LAK gives Mg4Pd3Cd in R-3m (on the lattice of Mg4Pd3Zn) an electronic DOS in a window of about ±0.2 eV centered on the Fermi energy of 0.341 states/eV per atom. r²SCAN gives BaV2HfO6 in P4/mmm an electronic DOS in a window of about ±0.2 eV centered on the Fermi energy of 0.206 states/eV per atom, a spin polarization near the Fermi level of 94.02 % and a largest on-site spin moment of 1.737 Bohr magnetons. DFT-LDA predicts that Cu3Au-type SnNi3 (+2.4% uniaxial strain along [001], other dimensions held) (remark: doubtful: the average over energy may be far from the value at the Fermi level itself, and can even change the other way) has an electronic DOS in a window of about ±0.2 eV centered on the Fermi energy of 0.721 states/eV per atom. r²SCAN predicts that CaCuBi in P4/nmm has an electronic DOS in a window of about ±0.2 eV centered on the Fermi energy of 0.104 states/eV per atom.